{"formula": "diffusion of the pair of substitutional C and a vacancy on Si sites along the (011) twin boundary in C54 TiSi2", "case": "with a the shortest axis and c the longest", "xc": "r2SCAN", "remark": "not checked against measurements", "ΔE_seg (reference: same defect in bulk TiSi2, negative = segregation favored) [eV]": 0.04}